Calculated properties

When the etch step (*NH)Si(CH3)3 + HCl(g) → *NH2 + SiCl(CH3)3(g) (HCl breaking the last Si-N back bond) on α-cristobalite SiO2(101) with 4.9 single silanols per nm² (1.63 nm² cell) is calculated with transition-state theory on r2SCAN+rVV10 (remark: this method missed its lab check on barriers; a higher saddle may lie on the way; the saddle covers only a later part of the step), the log₁₀ of the barrier-crossing rate (s⁻¹ per free site) from the gas phase at 250 °C and 1 Torr is -1.5, the log₁₀ of the barrier-crossing rate (s⁻¹ per free site) from the gas phase at 600 °C and 1 Torr is -0.2, the log₁₀ of the surface reaction rate constant k (s⁻¹) from the adsorbed state at 25 °C is -6.2, the log₁₀ of the surface reaction rate constant k (s⁻¹) from the adsorbed state at 250 °C is 1.9 and the log₁₀ of the surface reaction rate constant k (s⁻¹) from the adsorbed state at 600 °C is 6.2. When the etch step (*N)2Si(OH)2 + H2O(g) → (*N)Si(OH)3 + *NH (H2O breaking the Si-N back bond, with a neighbouring group of the surface as the proton's relay; once the site has reacted with 1 H2O) on amorphous Si3N4 with 4.3 NH2 and 4.3 NH per nm² (at the Si that starts bonded to O at 1.65, O at 1.66, N at 1.74 and N at 1.74 Å, whose 1.74 Å bond breaks, 1.16 nm² cell) is calculated with transition-state theory on RPBE//r2SCAN+rVV10 (remark: r2SCAN+rVV10 missed its lab check on barriers; its edge-sharing tetrahedra may be unusually reactive; one patch of a glass that a learned potential made; one site of one small amorphous model; the surface is metastable, as it has a lower form; this method's largest rise lies between other states), the log₁₀ of the barrier-crossing rate (s⁻¹ per free site) from the gas phase at 25 °C and 1 Torr is -12.3, the log₁₀ of the barrier-crossing rate (s⁻¹ per free site) from the gas phase at 250 °C and 1 Torr is -5.8, the log₁₀ of the barrier-crossing rate (s⁻¹ per free site) from the gas phase at 600 °C and 1 Torr is -2.3 and the log₁₀ of the surface reaction rate constant k (s⁻¹) from the adsorbed state at 25 °C is -3.6.